Within DFT (r2SCAN), ZrTiAu in I4mm is found to have an out-of-plane (c-axis) ρλ product of 26.19 10⁻¹⁶ Ω m².

AlB3P2Sb2 in Cmm2 (at p = 12 GPa) was studied in DFT (LDA) (remark: without LO-TO splitting), where its highest Γ-point phonon frequency equals 702 1/cm.

BePbSb2 in I-42d ((100) plane strained biaxially by +1%) was studied in DFT (PBEsol), where its lowest optical-branch frequency at the BZ center (negative for an imaginary mode) equals 40.79 1/cm.

Within DFT (PBEsol), Cd3PBrI2 in Pm (uniaxial strain ∥ [010]: -1.5%) is found to have a lowest optical-branch frequency at the BZ center (negative for an imaginary mode) of 22.70 1/cm.

Within r2SCAN+D3(BJ), Bi3AlSe6 in R3m is found to have a harmonic average of the effective mass of holes over crystal directions of 0.432 m0.

Within MS0, MgBeO2 in Cm is found to have a harmonic average of the effective mass of holes over crystal directions of 1.198 m0 and a ΔH_mix relative to BeO (P63mc) and MgO (P63mc) of 158.2 meV per atom.

Within DFT (r2SCAN), AlB3N3As in Pm is found to have a lowest optical-branch frequency at the BZ center (negative for an imaginary mode) of 120.1 1/cm.

W2Mo2Si5Ge3 in I4mm was studied in DFT (r2SCAN), where its density ρ equals 9.071 g/cc, its average nearest-neighbour interatomic distance equals 2.606 Å, its lattice parameter a equals 4.597 Å, its cell parameter along the c axis equals 15.90 Å, its average nearest-neighbor distance around Ge (CN = 10) equals 2.663 Å and its average nearest-neighbor distance around Si (CN = 10) equals 2.651 Å.

Within vdW-DF3-opt2, Mg2ScZrAu2Ag2 in P-4m2 is found to have an enthalpy of formation of -0.49 eV atom⁻¹.

V3W5 in Im-3m was studied in hybrid DFT (HSE06), where its compression modulus equals 288 GPa.

Within DFT (PBEsol), Al2BP2As in P3m1 ((10-10) plane strained biaxially by -0.5%) is found to have an average volume per atom of 18.1 Å³/atom.

Within hybrid DFT (HSE06), SrPdAs in I41md is found to have a theoretical bandgap of 0.00 eV.

W2Se3Te in P3m1 (+3% biaxial strain in the (0001) plane) was studied in r2SCAN+rVV10, where its theoretical bandgap equals 0.40 eV.

LaYSiSe in R3m (lattice parameters set to LaYGeSe values) was studied in DFT (r2SCAN) (remark: doubtful), where its ρph(300 K) in the ab plane equals 58.67 μΩ cm, its ρc (phonon-limited, 300 K) equals 73.84 μΩ cm, its λep equals 0.126 and its electron mean free path (EMFP) at 300 K equals 15.47 nm.

Within rVV10, W2STe2Se in Cm (remark: doubtful: it relaxed to a cell whose proportions differ from the given one's by over 8%) is found to have an average volume per atom of 23.2 Å³/atom.

CrRh4 in I4/m was studied in AM05, where its average volume per atom equals 13.0 Å³/atom.